{"formula": "trigonal Li5CuCl6", "sg": "P3m1", "case": "neutral Cl monovacancy (site 4 of 6), vs. pure elements, 36 atoms/cell", "xc": "vdW-DF", "remark": "doubtful: it includes the strain energy of another functional's geometry", "E_form [eV]": 4.5}